Calculated properties

Calculations on α-Ga$_2$O$_3$ (R-3c) doped with Ta on 3.12% of the Ga sites (1.3×10²¹ cm⁻³) (periodic array of neutral dopants, at the undoped r2SCAN lattice, site symmetry 1, no spin-orbit coupling) with TASK on r2SCAN geometries (remark: not checked against measurements; another form is close in energy, and other methods may prefer it; dopant states pin the Fermi level, so the carrier count is an estimate) yield a mean energy of the lowest majority-spin Ta d level in the conduction band (above the valence band edge) of 4.81 eV, a bottom of the lowest majority-spin Ta d level in the conduction band (above the valence band edge) of 4.80 eV, a top of the lowest majority-spin Ta d level in the conduction band (above the valence band edge) of 4.82 eV, a filling of the lowest majority-spin Ta d level in the conduction band of 100 % and a share on Ta of the lowest majority-spin Ta d level in the conduction band of 77 %. Calculations on rutile GeO$_2$ (P42/mnm) with a 4.17% Ta fraction on the Ge sublattice (1.5×10²¹ cm⁻³) (periodic array of neutral dopants, at the undoped r2SCAN lattice, no spin-orbit coupling) with HSE06 on r2SCAN geometries (remark: not checked against measurements) yield a mean energy of the lowest majority-spin Ta d level in the conduction band (above the valence band edge) of 5.91 eV, a bottom of the lowest majority-spin Ta d level in the conduction band (above the valence band edge) of 5.77 eV, a top of the lowest majority-spin Ta d level in the conduction band (above the valence band edge) of 6.07 eV, a filling of the lowest majority-spin Ta d level in the conduction band of 0.0 % and a share on Ta of the lowest majority-spin Ta d level in the conduction band of 50 %.